DFT results

HfTi4N5 in I4/m, -3% biaxial strain in the (100) plane by GFN1-xTB (tight binding) → average volume per atom 9.0 Å³/atom
MoSSe, two-dimensional crystal by revPBE → calculated energy gap 1.70 eV